Calculated properties

Hf$_{3}$MnIr$_{2}$ [Cmmm] / r2SCAN / interband part of Im ε(ω) at a photon energy of 0.5 eV 25 / interband part of Im ε(ω) at a photon energy of 0.75 eV 20 / interband part of Im ε(ω) at a photon energy of 1 eV 18 / interband part of Im ε(ω) at a photon energy of 1.25 eV 20 / interband part of Im ε(ω) at a photon energy of 1.5 eV 19 / interband part of Im ε(ω) at a photon energy of 2 eV 22
Y$_{2}$Pd$_{6}$Ge [P$\bar{3}$m1] / r2SCAN / interband part of Im ε(ω) at a photon energy of 0.5 eV 45 / interband part of Im ε(ω) at a photon energy of 0.75 eV 35 / interband part of Im ε(ω) at a photon energy of 1 eV 23 / interband part of Im ε(ω) at a photon energy of 1.25 eV 19 / interband part of Im ε(ω) at a photon energy of 1.5 eV 20 / interband part of Im ε(ω) at a photon energy of 2 eV 21
Y$_{4}$PdSeS$_{2}$ [P2/m] / r2SCAN / interband part of Im ε(ω) at a photon energy of 0.5 eV 39 / interband part of Im ε(ω) at a photon energy of 0.75 eV 32 / interband part of Im ε(ω) at a photon energy of 1 eV 25 / interband part of Im ε(ω) at a photon energy of 1.25 eV 16 / interband part of Im ε(ω) at a photon energy of 1.5 eV 10 / interband part of Im ε(ω) at a photon energy of 2 eV 9.0
Zr$_{3}$Ni$_{4}$Si$_{4}$ [Immm] / r2SCAN / interband part of Im ε(ω) at a photon energy of 0.5 eV 57 / interband part of Im ε(ω) at a photon energy of 0.75 eV 33 / interband part of Im ε(ω) at a photon energy of 1 eV 30 / interband part of Im ε(ω) at a photon energy of 1.25 eV 29 / interband part of Im ε(ω) at a photon energy of 1.5 eV 27 / interband part of Im ε(ω) at a photon energy of 2 eV 19
YMg8Cu4 [I4/mmm] / r2SCAN / interband part of Im ε(ω) at a photon energy of 3 eV 9.8 / interband part of Im ε(ω) at a photon energy of 5 eV 3.1
CeNiB$_{4}$ [I4/mmm] / r2SCAN / interband part of Im ε(ω) at a photon energy of 0.5 eV 52 / interband part of Im ε(ω) at a photon energy of 0.75 eV 31 / interband part of Im ε(ω) at a photon energy of 1 eV 39 / interband part of Im ε(ω) at a photon energy of 1.25 eV 31 / interband part of Im ε(ω) at a photon energy of 1.5 eV 25 / interband part of Im ε(ω) at a photon energy of 2 eV 17
RhIr$_{3}$Ga$_{4}$ [P4/mmm] / r2SCAN / interband part of Im ε(ω) at a photon energy of 0.5 eV 22 / interband part of Im ε(ω) at a photon energy of 0.75 eV 24 / interband part of Im ε(ω) at a photon energy of 1 eV 27 / interband part of Im ε(ω) at a photon energy of 1.25 eV 21 / interband part of Im ε(ω) at a photon energy of 1.5 eV 19 / interband part of Im ε(ω) at a photon energy of 2 eV 16
BaSr2In2Sb4 [C2/m] / r²SCAN+rVV10 / interband part of Im ε(ω) at a photon energy of 0.5 eV 4.1 / interband part of Im ε(ω) at a photon energy of 0.75 eV 5.3 / interband part of Im ε(ω) at a photon energy of 1 eV 11 / interband part of Im ε(ω) at a photon energy of 1.25 eV 18 / interband part of Im ε(ω) at a photon energy of 1.5 eV 16 / interband part of Im ε(ω) at a photon energy of 2 eV 11
YMg4Ag [Pmma] / r2SCAN / interband part of Im ε(ω) at a photon energy of 3 eV 7.6 / interband part of Im ε(ω) at a photon energy of 5 eV 3.0
Ac3SnN [Pm-3m] / r²SCAN+rVV10 / interband part of Im ε(ω) at a photon energy of 3 eV 9.8 / interband part of Im ε(ω) at a photon energy of 5 eV 5.8
LaFe$_{2}$Al$_{2}$B [P4/mmm] / r2SCAN / interband part of Im ε(ω) at a photon energy of 0.5 eV 60 / interband part of Im ε(ω) at a photon energy of 0.75 eV 42 / interband part of Im ε(ω) at a photon energy of 1 eV 27 / interband part of Im ε(ω) at a photon energy of 1.25 eV 20 / interband part of Im ε(ω) at a photon energy of 1.5 eV 19 / interband part of Im ε(ω) at a photon energy of 2 eV 14
Ta$_{3}$RuRh$_{2}$ [P4/mmm] / r2SCAN / interband part of Im ε(ω) at a photon energy of 0.5 eV 85 / interband part of Im ε(ω) at a photon energy of 0.75 eV 38 / interband part of Im ε(ω) at a photon energy of 1 eV 21 / interband part of Im ε(ω) at a photon energy of 1.25 eV 17 / interband part of Im ε(ω) at a photon energy of 1.5 eV 19 / interband part of Im ε(ω) at a photon energy of 2 eV 25
CaNi$_{4}$Ga$_{6}$ [P$\bar{6}$m2] / r2SCAN / interband part of Im ε(ω) at a photon energy of 3 eV 11 / interband part of Im ε(ω) at a photon energy of 5 eV 8.4
Sr$_{2}$Rh$_{4}$GaAs$_{3}$ [P$\bar{4}$m2] / r2SCAN / interband part of Im ε(ω) at a photon energy of 3 eV 7.8 / interband part of Im ε(ω) at a photon energy of 5 eV 5.4
Rh$_{2}$ZrAl [I4/mmm] / r2SCAN / interband part of Im ε(ω) at a photon energy of 3 eV 15 / interband part of Im ε(ω) at a photon energy of 5 eV 13
Lu$_{3}$TlC [Pm$\bar{3}$m] / r2SCAN / interband part of Im ε(ω) at a photon energy of 3 eV 18 / interband part of Im ε(ω) at a photon energy of 5 eV 8.1